* Ba3YB9O18 (space group P63/m, No. 176): DFT-r2SCAN formation energy per atom -2.94 eV/atom